Computed values

Calculations on Ga$_{5}$ScN$_{6}$ in Cm with PET-MAD-S 1.6 (machine-learned potential) yield a lowest zone-centre optic mode frequency (negative when imaginary) of 115.4 1/cm.
Calculations on CoPd$_{2}$Fe in P2/m with EAM (force field) yield a lowest zone-centre optic mode frequency (negative when imaginary) of 83.50 1/cm.
Calculations on Cu4ClI3 in Cm with GFN1-xTB (tight binding) yield a lowest zone-centre optic mode frequency (negative when imaginary) of 43.83 1/cm.
With PET-OMat-S (machine-learned potential), we obtain for AuIn$_{8}$Sb in C222 a lowest zone-centre optic mode frequency (negative when imaginary) of 15.10 1/cm.
With DFT (LDA), we obtain for B1 potassium fluoride (+2.4% biaxial strain in the (001) plane, other dimensions held) a lowest zone-centre optic mode frequency (negative when imaginary) of 175.6 1/cm.
With DFT-PBE, we obtain for InBSbAs in Pmm2 a lowest zone-centre optic mode frequency (negative when imaginary) of 39.42 1/cm.
Calculations on SrCo$_{2}$ in Fd$\bar{3}$m with DFT-r2SCAN yield a lowest zone-centre optic mode frequency (negative when imaginary) of 24.65 1/cm.
Calculations on coesite (silica) (-4.5% biaxial strain in the (001) plane) with MACE-MPA-0 (machine-learned potential) yield a lowest zone-centre optic mode frequency (negative when imaginary) of 86.98 1/cm.
With SevenNet-l3i5 (machine-learned potential), we obtain for NaAg$_{2}$PS$_{4}$ in I$\bar{4}$2m a lowest zone-centre optic mode frequency (negative when imaginary) of 27.70 1/cm.
With DFT-PBEsol, we obtain for SrHfO3 in P4/mbm (-4.5% biaxial strain in the (110) plane) a lowest zone-centre optic mode frequency (negative when imaginary) of -155.4 1/cm.
In experiments on unstrained TiO2 (anatase, I41/amd), the refractive index is 2.55 (powder). In experiments on unstrained TiO2 (rutile, P42/mnm), the electronic permittivity is 7.3 (square of refractive index). Calculations on titanium dioxide-II in Pbcn (+1.5% biaxial strain in the (010) plane) with DFT-PBE yield a lowest zone-centre optic mode frequency (negative when imaginary) of 110.4 1/cm, an ε$_{∞}$ (isotropic average) of 7.587 and a direction-averaged n(0) of 2.755.
Calculations on MgZn2O3 in Imm2 (+1.2% uniaxial strain along [001]) with DFT-PBEsol yield a lowest zone-centre optic mode frequency (negative when imaginary) of 117.8 1/cm, an ε$_{∞}$ (isotropic average) of 4.168 and a direction-averaged n(0) of 2.042.
Calculations on MgZnPI in P3m1 (+0.8% biaxial strain in the (0001) plane) with AM05 yield a lowest zone-centre optic mode frequency (negative when imaginary) of 64.14 1/cm.
With CHGNet 0.3.0 (machine-learned potential), we obtain for AuTa in P4/mmm (on the lattice of AuCu) a lowest zone-centre optic mode frequency (negative when imaginary) of 165.2 1/cm.
With PET-MAD-S 1.6 (machine-learned potential), we obtain for hexagonal-diamond germanium (+2.4% biaxial strain in the (0001) plane, other dimensions held) a lowest zone-centre optic mode frequency (negative when imaginary) of 61.51 1/cm.
With MACE-MPA-0 (machine-learned potential), we obtain for MnGaSe$_{2}$I in P2/m (remark: not the ground state) a lowest zone-centre optic mode frequency (negative when imaginary) of 20.58 1/cm.
With PET-OMat-S (machine-learned potential), we obtain for LiScCoH$_{5}$ in P4/nmm (+3% biaxial strain in the (001) plane) a lowest zone-centre optic mode frequency (negative when imaginary) of 75.35 1/cm.
Calculations on LiRuN in P6$_{3}$mc (+2.4% biaxial strain in the (0001) plane) with DFT-PBE yield a lowest zone-centre optic mode frequency (negative when imaginary) of 53.24 1/cm.
With DFT-PBEsol, we obtain for calcite-type VBO3 in R-3c a lowest zone-centre optic mode frequency (negative when imaginary) of 249.6 1/cm.
With DFT-PBEsol, we obtain for cubic lanthanum aluminate (+1.5% biaxial strain in the (111) plane) a lowest zone-centre optic mode frequency (negative when imaginary) of 144.9 1/cm.
With revPBE+D3(BJ), we obtain for an atomically thin sheet of carbon (C) a lowest zone-centre optic mode frequency (negative when imaginary) of 861.8 1/cm.
Calculations on GeSc$_{2}$Se$_{2}$Te$_{2}$ in I$\bar{4}$m2 with PET-MAD-S 1.6 (machine-learned potential) yield a lowest zone-centre optic mode frequency (negative when imaginary) of -97.01 1/cm.
With PET-OMAD-S (machine-learned potential), we obtain for B2 ZrRu in Pm-3m (-2.4% biaxial strain in the (001) plane) a lowest zone-centre optic mode frequency (negative when imaginary) of 191.8 1/cm.
Calculations on HfMn in P-6m2 with MACE-MPA-0 (machine-learned potential) (remark: not the ground state; doubtful: it relaxed to a cell whose proportions differ from the given one's by over 8%) yield a lowest zone-centre optic mode frequency (negative when imaginary) of 88.30 1/cm.
Calculations on ordered Pb$_{3}$SnSe$_{3.5}$Te$_{0.5}$ in Pm with PET-OMAD-S (machine-learned potential) yield a lowest zone-centre optic mode frequency (negative when imaginary) of 19.56 1/cm.
Calculations on an atomically thin sheet of tungsten disulfide (WS$_{2}$) (+0.5% uniaxial strain in its plane, at right angles to a shortest lattice vector) with MACE-MPA-0+D3(BJ) (machine-learned potential) yield a lowest zone-centre optic mode frequency (negative when imaginary) of 266.6 1/cm.
Calculations on lead zirconate (PbZrO$_{3}$) in P4mm with SevenNet-0 (machine-learned potential) yield a lowest zone-centre optic mode frequency (negative when imaginary) of -50.49 1/cm.
With DFT-PBE, we obtain for ordered Ge$_{0.125}$Si$_{0.875}$ in Cmm2 a lowest zone-centre optic mode frequency (negative when imaginary) of 102.9 1/cm.
Calculations on TiAu$_{2}$ in I4/mmm (+1.6% biaxial strain in the (001) plane) with DFT-r2SCAN yield a lowest zone-centre optic mode frequency (negative when imaginary) of 110.5 1/cm.
With SevenNet-l3i5 (machine-learned potential), we obtain for Y$_{2}$V$_{2}$AlSb in Amm2 (remark: not the ground state) a lowest zone-centre optic mode frequency (negative when imaginary) of 76.06 1/cm.
Calculations on SbScSe$_{2}$Te in R3m with PBE+D3(BJ) yield a lowest zone-centre optic mode frequency (negative when imaginary) of 51.84 1/cm.
With DFT-r2SCAN, we obtain for hexagonal cadmium sulfide a lowest zone-centre optic mode frequency (negative when imaginary) of 42.25 1/cm.